Relaxed structures from a DFT study of an N vacancy near the interface of amorphous Al2O3 on amorphous Si3N4

They can include metastable forms and reference structures, such as a clean host or a free molecule. Learned potentials proposed many of the starting structures, and made any amorphous part.

A periodic cell (Al52N71O78Si54, charge -3), relaxed in r2SCAN:
255
Lattice="11 0 0 0 11 0 0 0 22.616" pbc="T T T"
Si 5.85 1.135 0.228
N 6.617 2.686 0.228
Si 0.896 6.231 0.169
O 0.143 4.761 0.254
N 4.537 4.851 0.266
N 10.752 1.945 0.415
N 0.136 10.246 0.413
O 10.997 7.548 0.519
Si 10.103 8.926 0.653
Al 2.024 9.893 0.717
N 2.304 3.231 0.783
Si 6.005 4.202 0.768
Al 8.815 2.402 0.993
O 8.586 0.611 1.074
Si 3.197 1.746 1.063
N 2.239 6.07 1.185
N 1.999 0.608 1.281
Si 3.159 4.625 1.281
Si 3.384 7.339 1.42
N 6.838 9.117 1.412
Si 0.341 0.667 1.51
N 8.744 6.11 1.669
N 6.06 0.549 1.797
N 2.553 8.711 1.993
Si 7.52 10.701 1.979
N 9.342 9.129 2.124
N 6.444 4.676 2.34
N 4.769 6.995 2.418
N 4.056 1.871 2.541
Si 5.924 8.344 2.647
N 8.855 3.237 2.708
Si 8.148 4.815 2.687
Si 8.78 7.551 2.667
N 3.669 4.471 2.957
N 10.936 0.335 3.13
Si 4.903 0.394 3.073
Si 5.093 5.424 3.2
N 4.853 9.566 3.23
Si 3.183 9.31 3.48
Si 9.638 10.158 3.546
N 7.264 7.591 3.554
N 8.078 10.902 3.612
Si 3.381 2.921 3.729
N 10.069 7.378 3.771
N 2.858 10.961 3.947
N 1.689 2.475 3.968
Si 1.32 0.806 4.12
N 0.346 4.923 4.19
N 8.472 5.175 4.422
Si 8.899 3.112 4.46
N 5.625 0.754 4.555
Si 10.176 5.929 4.66
N 5.668 5.589 4.774
Si 7.167 6.433 4.853
Si 7.216 0.445 5.002
Si 0.738 3.548 4.981
N 2.593 8.775 5.044
Si 10.204 8.441 5.156
N 7.669 2.27 5.295
N 4.074 2.816 5.331
N 10.261 2.764 5.495
N 1.121 0.141 5.728
Si 2.713 10.444 5.68
Si 4.908 1.411 5.913
N 10.141 6.918 6.113
N 7.217 10.168 6.253
N 1.601 3.709 6.444
N 6.971 6.991 6.421
Si 2.764 7.832 6.428
Si 5.35 5.793 6.487
Si 10.883 10.245 6.476
N 3.819 0.312 6.632
Si 3.288 3.535 6.685
N 4.409 7.367 6.653
N 9.641 0.408 6.88
Si 7.168 2.951 6.854
N 3.878 5.065 7.04
N 1.684 6.711 7.143
N 6.092 1.612 7.176
Si 9.998 2.08 7.151
Si 7.106 8.504 7.151
N 6.285 4.387 7.341
Si 0.003 6.512 7.506
Si 8.285 10.597 7.52
N 2.96 9.075 7.721
N 8.634 2.871 7.827
N 8.645 8.931 7.824
N 0.294 9.541 7.945
Si 0.9 3.87 8.005
N 3.532 2.565 8.11
Si 3.561 0.874 8.25
Si 2.868 5.886 8.153
Si 4.367 8.124 8.172
N 10.695 5.007 8.323
N 0.276 2.32 8.37
N 5.971 8.566 8.532
Si 1.754 9.712 8.75
Si 10.015 8.774 8.788
N 2.104 0.356 8.902
Si 6.283 1.181 8.86
N 7.641 0.118 9.029
N 2.119 4.599 8.959
N 10.52 7.239 8.996
Si 6.073 4.184 9.11
N 3.61 6.98 9.302
N 4.792 0.554 9.425
Si 8.304 3.317 9.496
N 6.71 2.637 9.587
Si 3.238 3.479 9.565
Si 1.153 1.554 9.683
N 7.525 4.931 9.745
Si 10.772 5.861 9.906
N 4.625 4.352 10.009
N 9.784 9.587 10.223
Si 5.945 8.477 10.271
N 1.518 9.134 10.341
Si 8.27 10.318 10.45
N 2.244 2.563 10.623
N 9.389 2.969 10.745
Al 2.941 8.069 10.742
O 5.918 6.89 10.751
N 4.464 9.166 10.8
N 0.186 0.805 10.889
O 9.589 5.538 11.015
Al 4.523 5.846 11.016
O 0.987 5.984 10.969
Si 0.24 10.044 11.017
Si 4.467 10.871 10.983
Si 7.915 5.913 11.084
N 7.236 9.15 11.143
Si 9.776 1.552 11.559
N 8.58 0.403 11.703
O 3.116 0.247 11.832
O 3.364 6.852 11.989
N 5.602 0.334 12.186
Al 9.388 4.073 12.233
Al 2.644 1.857 12.289
O 7.763 4.784 12.54
Al 7.612 7.882 12.457
O 0.122 9.798 12.577
Al 1.099 5.803 12.699
O 4.988 5.199 12.824
Al 7.305 0.141 12.924
O 4.031 2.755 13.117
O 9.816 2.308 13.159
O 10.712 4.686 13.193
O 2.087 4.436 13.369
Al 4.426 7.161 13.446
Al 5.328 1.661 13.452
O 6.281 7.2 13.478
Al 4.912 10.091 13.526
O 1.445 1.731 13.714
O 1.112 7.183 13.697
O 8.951 8.229 13.713
Al 9.923 9.726 13.743
Al 6.592 5.426 13.765
Al 0.684 3.383 13.913
O 3.974 8.752 13.936
O 7.048 1.695 13.957
Al 3.765 4.396 13.96
O 6.618 9.849 14.034
O 8.764 10.9 14.289
O 4.46 0.498 14.525
Al 8.779 1.721 14.751
O 3.855 6.138 14.801
Al 0.981 0.523 15.011
Al 0.86 8.179 15.013
O 0.232 9.838 15.001
O 7.914 5.944 15.112
O 5.974 4.267 15.174
Al 8.81 7.432 15.323
O 8.746 3.397 15.51
Al 7.446 10.251 15.564
O 10.518 1.296 15.707
O 0.572 3.605 15.693
O 3.408 3.659 15.686
O 10.516 7.352 15.955
O 2.304 0.149 16.116
Al 4.231 0.263 16.23
Al 7.491 4.562 16.18
Al 3.124 6.783 16.215
O 2.181 8.274 16.194
O 8.131 8.758 16.316
O 8.166 0.859 16.44
Al 4.974 3.461 16.51
Al 10.079 3.524 16.637
O 1.788 5.692 16.632
O 6.033 10.653 16.589
Al 1.993 3.937 16.691
O 4.901 1.759 16.899
Al 0.169 6.265 17.177
Al 2.286 9.722 17.242
Al 9.911 0.79 17.317
Al 6.645 1.316 17.314
O 6.838 3.19 17.388
O 9.81 5.134 17.388
O 6.823 5.665 17.575
O 4.173 6.829 17.638
O 3.934 10.099 17.597
O 9.606 2.459 17.984
O 9.604 10.169 18.022
O 4.567 4.162 18.108
Al 5.87 6.97 18.207
Al 8.239 8.938 18.172
O 1.512 3.422 18.319
O 6.383 8.597 18.289
O 0.5 0.794 18.353
Al 5.452 10.121 18.541
O 1.336 9.251 18.608
Al 6.329 4.331 18.757
O 0.78 6.424 18.822
O 8.981 7.419 18.797
O 6.711 0.44 18.885
Al 3.681 6.21 19.266
Al 10.972 10.279 19.27
Al 1.492 1.905 19.399
Al 9.218 5.744 19.35
Al 9.223 3.13 19.534
O 7.933 4.455 19.617
O 3.286 1.791 19.67
Al 4.035 3.372 19.662
O 10.355 4.443 19.812
O 5.388 6.147 19.824
Al 1.108 4.804 19.929
Al 1.271 7.814 19.858
O 2.955 4.798 19.981
O 3.094 7.702 19.98
O 8.046 9.464 19.989
O 4.55 10.165 20.114
O 5.716 3.427 20.21
Al 7.904 0.281 20.302
O 9.812 0.266 20.443
O 8.145 2.084 20.421
O 10.855 8.772 20.406
Al 9.19 8.177 20.555
O 1.429 0.543 20.699
Al 3.359 0.346 20.931
O 1.075 3.149 20.929
O 9.097 6.449 21.07
Al 4.13 8.706 21.128
Al 7.244 3.42 21.242
O 1.15 6.333 21.173
O 5.948 8.092 21.417
Al 10.956 0.545 21.692
O 6.758 0.037 21.798
Al 5.349 6.338 21.835
O 2.892 9.758 21.845
O 6.849 5.277 22.207
O 8.834 8.793 22.22
Al 7.024 9.224 22.231
O 8.8 3.773 22.325
N 4.209 1.219 22.376
Al 8.714 5.531 22.538
O 3.973 7.466 22.483
Si 0.809 3.27 22.581

A periodic cell (Al52N71O78Si54, charge -1), relaxed in r2SCAN:
255
Lattice="11 0 0 0 11 0 0 0 22.616" pbc="T T T"
Si 5.843 1.124 0.215
N 6.618 2.672 0.223
O 0.133 4.752 0.244
Si 0.89 6.22 0.172
N 4.537 4.84 0.272
N 10.74 1.935 0.397
N 0.126 10.237 0.405
O 10.992 7.539 0.513
Si 10.098 8.915 0.641
Al 2.008 9.877 0.741
N 2.296 3.219 0.778
Si 6.006 4.189 0.769
Al 8.804 2.384 0.97
O 8.589 0.588 1.063
Si 3.187 1.733 1.064
N 2.231 6.054 1.189
N 1.984 0.601 1.29
Si 3.154 4.611 1.279
Si 3.373 7.321 1.438
N 6.836 9.091 1.401
Si 0.321 0.662 1.49
N 8.752 6.088 1.664
N 6.07 0.531 1.78
N 2.535 8.688 2.022
Si 7.524 10.671 1.959
N 9.343 9.105 2.116
N 6.452 4.658 2.342
N 4.764 6.981 2.43
N 4.059 1.854 2.541
Si 5.924 8.324 2.642
N 8.868 3.214 2.695
Si 8.161 4.793 2.682
Si 8.779 7.53 2.656
Si 4.92 0.38 3.047
N 3.674 4.457 2.957
N 10.911 0.345 3.113
Si 5.099 5.409 3.193
N 4.855 9.555 3.221
Si 3.192 9.292 3.489
Si 9.642 10.138 3.528
N 7.266 7.569 3.552
N 8.07 10.852 3.598
Si 3.391 2.912 3.725
N 10.056 7.358 3.779
N 2.83 10.95 3.904
N 1.703 2.48 3.98
Si 1.299 0.819 4.075
N 0.371 4.916 4.204
Si 8.93 3.076 4.439
N 8.492 5.146 4.423
N 5.624 0.719 4.548
Si 10.197 5.916 4.67
N 5.675 5.58 4.77
Si 7.188 6.399 4.837
Si 7.218 0.39 4.981
Si 0.761 3.548 5.001
Si 10.237 8.436 5.136
N 2.651 8.803 5.12
N 7.711 2.196 5.268
N 4.079 2.803 5.339
N 10.286 2.749 5.502
Si 2.702 10.502 5.606
N 1.119 0.181 5.7
Si 4.908 1.385 5.895
N 10.233 6.921 6.118
N 7.251 10.109 6.251
N 7.038 6.92 6.432
Si 10.935 10.227 6.448
N 1.612 3.728 6.486
Si 5.386 5.748 6.476
Si 2.862 7.875 6.514
N 3.797 0.301 6.617
Si 3.304 3.529 6.696
N 4.496 7.346 6.711
Si 7.198 2.861 6.8
N 9.695 0.371 6.917
N 6.116 1.532 7.149
Si 10.044 2.049 7.14
N 3.92 5.048 7.085
Si 7.201 8.44 7.131
N 1.779 6.742 7.23
N 6.271 4.265 7.259
Si 0.085 6.54 7.52
Si 8.326 10.556 7.507
N 8.649 2.788 7.813
N 8.724 8.9 7.801
N 3.112 9.033 7.883
N 0.421 9.489 7.885
N 3.576 2.554 8.126
Si 0.903 3.901 8.051
Si 3.553 0.857 8.225
Si 2.934 5.87 8.211
Si 4.498 8.061 8.24
N 10.678 5.035 8.345
N 0.283 2.342 8.406
N 6.118 8.459 8.604
Si 10.107 8.811 8.743
Si 6.299 1.085 8.817
Si 1.83 9.7 8.769
N 2.104 0.359 8.9
N 7.646 0.028 9.029
Si 6.019 4.028 8.997
N 2.146 4.6 9.017
N 10.612 7.291 9.005
N 4.796 0.462 9.369
Si 8.293 3.227 9.447
N 3.775 6.918 9.407
N 7.489 4.808 9.541
N 6.706 2.53 9.574
Si 3.264 3.454 9.588
Si 1.18 1.564 9.685
Si 10.609 5.908 9.898
N 4.675 4.311 10.02
N 9.886 9.693 10.137
Si 6.15 8.463 10.314
N 1.605 9.173 10.389
Si 8.366 10.34 10.457
N 2.315 2.502 10.638
Al 3.055 8.126 10.746
N 9.376 3.103 10.78
N 0.241 0.864 10.948
Si 7.604 5.719 10.874
O 6.274 6.756 10.851
N 4.674 9.123 10.925
Si 4.575 10.876 10.948
O 0.722 5.802 11.042
Al 4.537 5.815 11.03
O 9.251 5.931 10.981
Si 0.293 10.085 11.03
N 7.437 9.066 11.226
Si 9.828 1.648 11.578
N 8.616 0.499 11.654
O 3.248 0.147 11.938
O 3.397 6.889 11.974
N 5.669 0.459 12.127
Al 9.291 4.261 12.221
Al 2.639 1.796 12.313
O 7.606 4.995 12.426
O 0.062 9.778 12.561
O 4.937 5.187 12.815
Al 0.96 5.805 12.757
Al 7.341 0.327 12.886
Al 7.281 8.477 12.991
O 3.983 2.784 13.091
O 9.875 2.359 13.181
O 10.549 4.776 13.28
Al 5.34 1.77 13.436
O 1.959 4.431 13.362
Al 4.706 10.247 13.371
Al 4.286 7.262 13.491
O 6.146 7.252 13.502
O 1.434 1.707 13.715
O 1.108 7.232 13.669
Al 6.472 5.491 13.812
O 8.88 8.271 13.791
Al 9.928 9.736 13.784
O 7.072 1.791 13.939
Al 0.544 3.346 13.889
Al 3.655 4.407 13.937
O 3.909 8.87 13.943
O 6.601 9.865 13.901
O 8.727 10.928 14.246
O 4.476 0.592 14.482
Al 8.8 1.745 14.812
O 3.784 6.169 14.787
Al 0.988 0.526 15.033
Al 0.873 8.185 15.028
O 0.235 9.841 15.003
O 7.858 5.967 15.075
O 5.944 4.289 15.162
Al 8.813 7.413 15.386
O 8.739 3.428 15.515
Al 7.453 10.285 15.55
O 10.498 1.269 15.693
O 0.524 3.583 15.677
O 3.378 3.681 15.661
O 10.519 7.361 15.953
O 2.331 0.128 16.094
Al 4.246 0.263 16.195
Al 7.459 4.571 16.181
O 2.185 8.27 16.206
Al 3.094 6.76 16.256
O 8.104 8.779 16.302
O 8.161 0.876 16.427
Al 4.937 3.47 16.509
O 6.023 10.694 16.461
O 1.744 5.679 16.603
Al 10.059 3.57 16.666
Al 1.952 3.922 16.669
O 4.871 1.768 16.887
Al 0.162 6.285 17.201
Al 9.917 0.801 17.334
Al 6.614 1.322 17.293
Al 2.315 9.723 17.258
O 6.809 3.199 17.366
O 9.779 5.179 17.378
O 6.806 5.676 17.558
O 4.157 6.819 17.649
O 3.967 10.112 17.586
O 9.598 2.473 17.982
O 9.595 10.171 18.009
O 4.542 4.165 18.104
Al 5.857 6.976 18.217
Al 8.218 8.956 18.179
O 0.5 0.791 18.332
O 1.492 3.413 18.297
O 6.359 8.611 18.268
O 1.355 9.258 18.615
Al 5.42 10.108 18.608
O 6.69 0.413 18.845
Al 6.304 4.341 18.757
O 0.811 6.433 18.82
O 8.966 7.426 18.779
Al 3.675 6.195 19.284
Al 10.976 10.277 19.264
Al 1.481 1.905 19.393
Al 9.184 5.751 19.351
Al 9.216 3.134 19.545
O 7.916 4.452 19.602
O 3.269 1.781 19.671
Al 4.019 3.359 19.662
O 10.345 4.461 19.787
O 5.393 6.127 19.814
Al 1.097 4.812 19.94
Al 1.279 7.817 19.873
O 2.942 4.783 19.988
O 3.101 7.693 19.996
O 8.028 9.462 19.982
O 4.522 10.158 20.145
O 5.701 3.417 20.2
Al 7.892 0.278 20.291
O 9.799 0.265 20.422
O 8.119 2.076 20.394
O 10.848 8.77 20.391
Al 9.184 8.178 20.548
O 1.408 0.529 20.684
Al 3.326 0.338 20.946
O 1.052 3.144 20.915
O 9.077 6.451 21.06
Al 7.225 3.411 21.232
O 1.145 6.331 21.174
Al 4.113 8.695 21.159
O 5.933 8.081 21.406
Al 10.938 0.532 21.68
O 6.747 0.028 21.783
Al 5.347 6.33 21.85
O 2.865 9.744 21.863
O 6.846 5.266 22.208
O 8.827 8.792 22.209
Al 7.015 9.21 22.219
O 8.796 3.758 22.293
N 4.198 1.206 22.379
Al 8.713 5.517 22.526
O 3.975 7.46 22.509
Si 0.8 3.26 22.572

A periodic cell (Al52N71O78Si54, net moment 1 μB), relaxed in r2SCAN:
255
Lattice="11 0 0 0 11 0 0 0 22.616" pbc="T T T"
Si 5.854 1.136 0.217
N 6.639 2.678 0.235
O 0.133 4.758 0.24
Si 0.901 6.218 0.155
N 4.543 4.843 0.269
N 10.743 1.943 0.385
N 0.143 10.251 0.401
O 0.015 7.54 0.512
Si 10.137 8.915 0.642
Al 2.025 9.891 0.733
N 2.297 3.226 0.771
Si 6.014 4.201 0.767
Al 8.795 2.396 0.97
O 8.601 0.59 1.108
Si 3.199 1.751 1.056
N 2.231 6.054 1.183
N 2.002 0.613 1.297
Si 3.158 4.617 1.27
Si 3.364 7.324 1.423
N 6.899 9.085 1.433
Si 0.342 0.684 1.462
N 8.757 6.112 1.685
N 6.065 0.534 1.788
N 2.521 8.688 2.013
Si 7.511 10.687 1.976
N 9.431 9.097 2.153
N 6.453 4.672 2.343
N 4.752 6.99 2.423
N 4.059 1.869 2.542
Si 5.905 8.33 2.638
N 8.86 3.22 2.699
Si 8.157 4.8 2.683
Si 8.71 7.567 2.652
Si 4.903 0.389 3.049
N 3.672 4.47 2.952
N 10.931 0.389 3.094
Si 5.093 5.419 3.188
N 4.841 9.565 3.197
Si 3.182 9.29 3.474
Si 9.686 10.221 3.457
N 7.218 7.575 3.558
N 8.091 10.824 3.629
Si 3.396 2.933 3.722
N 9.893 7.391 3.889
N 2.833 10.954 3.899
N 1.703 2.509 3.979
Si 1.325 0.851 4.052
N 0.344 4.938 4.18
Si 8.909 3.084 4.443
N 8.472 5.129 4.438
N 5.62 0.719 4.546
Si 10.15 5.889 4.686
N 5.662 5.573 4.77
Si 7.166 6.397 4.837
Si 7.208 0.395 4.999
Si 0.748 3.576 4.997
N 2.642 8.796 5.108
N 7.704 2.192 5.277
N 4.069 2.808 5.339
Si 10.186 8.323 5.277
N 10.272 2.772 5.503
Si 2.696 10.492 5.597
N 1.104 0.181 5.66
Si 4.895 1.388 5.891
N 10.291 6.853 6.166
N 7.231 10.107 6.247
N 7.061 6.91 6.428
Si 10.897 10.328 6.433
N 1.588 3.748 6.491
Si 5.384 5.726 6.481
Si 2.887 7.861 6.498
N 3.778 0.304 6.605
Si 3.284 3.528 6.696
N 4.52 7.339 6.703
Si 7.185 2.861 6.813
N 9.66 0.405 6.917
N 6.103 1.526 7.147
Si 10.025 2.089 7.148
N 3.918 5.037 7.085
Si 7.184 8.429 7.123
N 1.817 6.727 7.226
N 6.27 4.267 7.274
Si 8.3 10.554 7.503
Si 0.151 6.511 7.568
N 8.739 8.891 7.735
N 8.633 2.799 7.828
N 0.421 9.455 7.768
N 3.123 9.026 7.856
N 3.554 2.546 8.119
Si 0.892 3.908 8.074
Si 3.529 0.85 8.217
Si 2.953 5.857 8.225
Si 4.507 8.054 8.237
N 0.268 2.346 8.408
N 10.671 5.042 8.387
N 6.129 8.443 8.604
Si 10.114 8.801 8.689
Si 1.823 9.681 8.718
Si 6.273 1.071 8.817
N 2.059 0.346 8.852
N 7.617 0.003 9.019
Si 6.017 4.021 9.018
N 2.147 4.598 9.026
N 10.691 7.321 9.003
N 4.767 0.451 9.364
N 3.787 6.914 9.399
Si 8.277 3.22 9.471
N 6.693 2.509 9.576
Si 3.258 3.443 9.588
N 7.483 4.786 9.575
Si 1.169 1.552 9.679
Si 10.573 5.954 9.931
N 4.665 4.3 10.023
N 9.889 9.726 10.05
Si 6.153 8.437 10.319
N 1.6 9.164 10.338
Si 8.358 10.316 10.438
N 2.307 2.481 10.626
Al 3.053 8.113 10.736
N 9.356 3.09 10.803
N 0.238 0.845 10.947
Si 7.64 5.72 10.892
O 9.211 6.123 10.92
O 6.278 6.736 10.861
N 4.674 9.108 10.912
Si 4.564 10.857 10.949
Al 4.556 5.801 11.045
Si 0.283 10.06 10.994
O 0.703 5.814 11.051
N 7.444 9.049 11.22
N 8.61 0.465 11.64
Si 9.816 1.612 11.552
O 3.232 0.132 11.926
O 3.411 6.882 11.969
N 5.66 0.445 12.124
Al 2.634 1.782 12.304
Al 9.227 4.037 12.398
O 7.646 4.974 12.444
O 0.013 9.695 12.5
O 4.955 5.167 12.816
Al 0.928 5.797 12.758
Al 7.337 0.315 12.88
Al 7.288 8.464 12.989
O 3.971 2.775 13.087
O 9.802 2.341 13.175
O 10.544 4.728 13.28
Al 5.333 1.764 13.429
O 1.97 4.447 13.364
Al 4.721 10.236 13.386
O 6.149 7.244 13.499
Al 4.288 7.261 13.49
O 1.413 1.71 13.701
O 1.101 7.216 13.674
Al 6.483 5.488 13.82
O 8.875 8.263 13.8
Al 9.925 9.723 13.764
O 7.069 1.788 13.924
Al 0.6 3.365 13.914
Al 3.666 4.408 13.938
O 3.905 8.866 13.941
O 6.6 9.855 13.9
O 8.725 10.916 14.24
O 4.479 0.587 14.484
Al 8.789 1.723 14.824
O 3.797 6.166 14.787
Al 0.988 0.529 15.034
Al 0.879 8.187 15.021
O 0.252 9.848 14.956
O 7.863 5.965 15.083
O 5.953 4.286 15.168
Al 8.816 7.412 15.396
O 8.742 3.425 15.497
Al 7.451 10.27 15.554
O 10.494 1.264 15.69
O 0.542 3.572 15.691
O 3.383 3.679 15.662
O 10.524 7.375 15.957
O 2.33 0.134 16.095
Al 4.247 0.266 16.199
Al 7.467 4.573 16.188
O 2.192 8.274 16.199
Al 3.101 6.763 16.254
O 8.103 8.773 16.313
O 8.158 0.87 16.422
Al 4.944 3.47 16.508
O 6.023 10.684 16.472
O 1.749 5.682 16.598
Al 10.06 3.57 16.655
Al 1.967 3.929 16.682
O 4.883 1.768 16.884
Al 0.165 6.287 17.195
Al 9.92 0.802 17.336
Al 6.62 1.321 17.295
Al 2.317 9.723 17.254
O 6.828 3.195 17.37
O 9.781 5.179 17.363
O 6.812 5.675 17.569
O 3.964 10.118 17.591
O 4.16 6.819 17.653
O 9.597 2.476 17.974
O 9.589 10.176 18.016
O 4.557 4.161 18.105
Al 5.859 6.975 18.224
Al 8.218 8.956 18.191
O 0.501 0.797 18.333
O 1.499 3.426 18.309
O 6.366 8.61 18.282
O 1.346 9.257 18.603
Al 5.428 10.112 18.598
O 6.705 0.415 18.847
Al 6.317 4.331 18.755
O 0.816 6.435 18.813
O 8.975 7.432 18.793
Al 3.674 6.214 19.293
Al 10.979 10.277 19.258
Al 1.491 1.908 19.391
Al 9.188 5.759 19.365
Al 9.222 3.139 19.536
O 7.922 4.458 19.613
O 3.281 1.79 19.672
Al 4.029 3.37 19.666
O 10.348 4.466 19.783
O 5.388 6.149 19.833
Al 1.106 4.809 19.918
Al 1.28 7.821 19.864
O 2.951 4.792 19.988
O 3.1 7.714 19.995
O 8.03 9.462 20.01
O 4.542 10.168 20.144
O 5.711 3.426 20.209
Al 7.901 0.285 20.291
O 9.804 0.268 20.419
O 8.133 2.084 20.405
O 10.858 8.779 20.401
Al 9.196 8.185 20.561
O 1.423 0.534 20.681
Al 3.347 0.35 20.938
O 1.056 3.147 20.909
O 9.087 6.46 21.075
Al 7.239 3.423 21.234
O 1.15 6.331 21.162
Al 4.125 8.707 21.155
O 5.944 8.095 21.439
Al 10.949 0.539 21.663
O 6.767 0.038 21.802
Al 5.351 6.338 21.843
O 2.892 9.766 21.867
O 6.854 5.278 22.217
O 8.851 8.797 22.236
Al 7.042 9.221 22.225
O 8.802 3.774 22.31
N 4.213 1.222 22.378
Al 8.722 5.53 22.539
O 3.968 7.463 22.499
Si 0.802 3.27 22.56
